First-principles data

With LDA, we obtain for trigonal ordered SnS₁.₅Te₀.₅ in P3m1, #156 a DOS within ~0.2 eV of EF of 0.258 states/eV per atom.

Calculations on cubic Na9 P1 Te3 in Pm3̄m, #221 with PBEsol yield a G_Hill of 13.51 GPa, a VRH Young's modulus of 33.63 GPa, an elastic constant C11 of 34.71 GPa, an elastic constant C12 of 15.56 GPa and an elastic constant C44 of 17.02 GPa.

With MACE-MPA-0 (machine-learned potential), we obtain for tetragonal intermetallic Ag₄Mg₅Al in P4/mmm, #123 (remark: without LO-TO splitting) a highest optical phonon frequency at Γ of 241 cm^-1.

Calculations on hexagonal Ge2 Ni6 Si1 in P6̄2m, #189 with PET-OMat-S (machine-learned potential) yield a V/N of 11.7 A^3/atom.

With AM05, we obtain for Ba2CdReO6 in Fm-3m a DOS within ~0.2 eV of EF of 0.523 states/eV per atom, a spin polarisation near the Fermi level of 75.37 % and a largest on-site spin moment of 0.712 Bohr magnetons.

Calculations on hexagonal intermetallic ScAuSn in P6̄2m, #189 with HSE06 yield a DOS within ~0.2 eV of EF of 0.283 states/eV per atom.

Calculations on tetragonal Ti₂InSi (titanium indium silicide) in P4/mmm, #123 with PBEsol yield an elastic constant C13 of 78.06 GPa, an elastic constant C33 of 218.3 GPa, an elastic constant C44 of 78.27 GPa, a Poisson's ratio (Voigt–Reuss–Hill average) of 0.325, a speed of sound (longitudinal, polycrystalline) of 5.553 km s⁻¹ and a shear sound speed (polycrystalline) of 2.829 km s⁻¹.

With LDA, we obtain for monoclinic AgCdAlTe₃ (silver cadmium aluminum telluride) in Cm, #8 (-0.8% (001) biaxial strain) an average electron effective mass of 0.07 m_0.

With PBEsol, we obtain for tetragonal ordered Rb₀.₅K₀.₅Br₀.₅I₀.₅ in P4/mmm, #123 (-0.8% (110) biaxial strain) a calculated lowest direct band-gap energy E_dir of 4.013 eV.

Calculations on trigonal ordered W₀.₂₅Mo₀.₇₅Se₀.₇₅Te₁.₂₅ in P3m1, #156 (-3% (0001) biaxial strain) with HSE03 yield a calculated energy band gap of 0.54 eV.

With PBEsol, we obtain for tetragonal CsMg₂Cd₂As₃ (cesium magnesium cadmium arsenide) in P4̄m2, #115 a V/N of 26.5 A^3/atom.

Calculations on monoclinic Co₂Ti₃O₈ (cobalt titanium oxide) in C2/m, #12 with PBEsol yield a largest on-site spin moment of 2.502 Bohr magnetons.

Calculations on rhombohedral C1 Mo1 N1 Ti1 in R3m, #160 with MS-PBEl yield a V/N of 10.0 A^3/atom.

Calculations on Pb2ZnSnS4 in R-3m with HSE06 yield a ρ_calc of 6.476 g/cm³, a mean NN distance of 2.814 Å, an a-axis lattice constant of 4.021 Å, a c of 39.93 Å and a Zn-site bond length averaged over the 6 nearest neighbours of 2.662 Å.

Calculations on CH6F6N3As in R-3m with r2SCAN+D3(BJ) yield a V/N of 9.4 A^3/atom.

With revTPSS, we obtain for tetragonal intermetallic YAg₂Al₂ in I4/mmm, #139 a V/N of 19.7 A^3/atom.